First-principles data

| Crystal | Space group | Theory | Hole mass (at 24° from the normal to the ac plane) [m_e] | Hole mass (at 17° from [1−11]) [m_e] | Hole mass (at 17° from a) [m_e] |
|---|---|---|---|---|---|
| BaCo2(P2O7)2 | P-1 | r²SCAN+U | 5.3 | 8.7 | 17 |